DFT results

Calculations on orthorhombic Ca1 O11 Si4 V1 (Pna2_1) with r2SCAN+U and HSE06 yield a single-crystal elastic constant C11 of 108 GPa, a single-crystal elastic constant C12 of 36.4 GPa, a single-crystal elastic constant C13 of 42.1 GPa, a single-crystal elastic constant C22 of 33.0 GPa, a single-crystal elastic constant C23 of 28.8 GPa and a single-crystal elastic constant C33 of 125 GPa.
With r2SCAN, we obtain for monoclinic Ba2 Cu2 S5 Zr1 (C2/m) (at a temperature of 300 K) an intragrain lattice thermal conductivity along a for a grain size of 100 nm of 1.2 W m-1 K-1, a κL along b in a single 100 nm grain of 2.5 W m-1 K-1 and a grain-interior phonon thermal conductivity parallel to c at 100 nm grain size of 1.1 W m-1 K-1.